Simulation summary

Calculations on a (111) film of nickel disilicide (NiSi$_2$) (roughly 12 Å in thickness, outermost Si sites occupied by Cu) with PBEsol yield an average DOS within approximately ±0.2 eV of the Fermi level of 0.334 states/eV per atom.
Calculations on the (110) face of mercury telluride (HgTe) (F$\bar{4}$3m, #216) (film thickness 7.0 Å) with HSE06 yield a calculated smallest valence-to-conduction band gap at the same k-point of 1.326 eV. As measured, bulk HgTe (zincblende, F-43m) has a band gap of 0.0 eV (298 K, zero-gap, direct).
With PBEsol, we obtain for carbon-site boron (site 1 of 2) in Ta$_2$HfC$_3$ (Immm, #71) (-1.5% (001) biaxial strain ({110} of the parent cubic lattice), 1 out of 15 replaced) (remark: doubtful: it includes the strain energy of another functional's geometry) a substitution energy of 0.50 eV.
Calculations on a neutral missing fluorine atom (6-fold site) in BiNaCs$_2$F$_6$ (P4/mmm, #123) (relative to the pure elements, supercell of 30 atoms) with SevenNet-0 (machine-learned potential) yield an energy of formation of 3.14 eV.
Calculations on PbCdSSe (P63mc) with r2SCAN yield a lattice parameter a of 4.139 Å, a unit-cell parameter c of 15.55 Å, a density of 6.197 g/cm^3, a ⟨d$_{NN}$⟩ of 2.669 Å and a minimum distance between any two atoms of 2.563 Å.
Calculations on Bi$_4$PO$_4$Cl (C2/m, #12) with WC (remark: doubtful: it includes the strain energy of another functional's geometry) yield a formation energy of -0.94 eV atom⁻¹.
Calculations on the (001) surface of MgF2 (Pa-3) (7.4 Å film) with HSE06@PBE yield an ionization potential of 9.97 eV.
Calculations on a sheet of MoAsF (R3m, #160) (thickness of 3 layers) with PBE (remark: doubtful) yield an ionization potential of 5.73 eV.
With RPBE, we obtain for nickel-site platinum in Ni$_2$Zr (Fd$\bar{3}$m, #227) (1/16 substitution) an average DOS within approximately ±0.4 eV of the Fermi level of 1.016 states/eV per atom.
With LAK, we obtain for a neutral missing selenium atom in Mn$_2$SSe (R$\bar{3}$m, #166) (relative to the pure elements, supercell of 28 atoms) (remark: doubtful: it includes the strain energy of another functional's geometry) an energy of formation of 5.21 eV.
With PBE, we obtain for a neutral missing zirconium atom in HZO (HfZrO$_4$) (I4$_1$/a, #88) (relative to the pure elements, supercell of 24 atoms) an energy of formation of 13.47 eV.
With PBE, we obtain for a neutral missing gallium atom (site 1 of 4) in AlGa$_4$As$_5$ (R3m, #160) (periodic cell with 30 atoms) an average outward displacement of the defect's nearest neighbors of -0.233 Å and a max. displacement of host atoms of 0.256 Å.
With PBEsol, we obtain for the CdMgSTe(11$\bar{2}$0) surface (R3m, #160) (film thickness 6.5 Å) a conduction band minimum below the vacuum level of 3.83 eV.
With PBE0@PBE, we obtain for a neutral missing magnesium atom in normal spinel magnesium gallate (periodic cell with 28 atoms) a calculated largest gap near E$_F$ of 2.406 eV, a calculated energy of the lowest unoccupied state relative to the highest occupied state of 1.889 eV, a net μ$_{spin}$ per cell of 2 μB and a maximum site-projected spin moment of 0.286 μB.
Calculations on the SnGe(10$\bar{1}$0) surface (P6$_3$mc, #186) (3.7 Å slab, dangling bonds saturated with H) with LDA yield a conduction band minimum below the vacuum level of 3.67 eV.
Calculations on cadmium-site gallium (site 3 of 6) in Cd$_6$Se$_5$Te (P3m1, #156) (1/18 substitution) with r2SCAN (remark: doubtful: the moment doesn't fit the electron count, so bands are partly filled on this k-mesh) yield a net μ$_{spin}$ per cell of 0.556 μB and a maximum site-projected spin moment of 0.109 μB.